Ba₂MgAs₂ (space group Cmc2₁, no. 36) was studied in LDA, where its heat of formation equals -1.18 eV per atom.